SG4 run on PtCoO2 (#166) finished: density of states N(E) averaged over approximately EF ± 0.2 eV = 0.193 states/eV per atom, avg. Fermi velocity vF = 5.954 10⁵ m/s
HSE06 run on CaRh2GaSi (#107), under 15 GPa finished: density of states N(E) averaged over approximately EF ± 0.2 eV = 0.319 states/eV per atom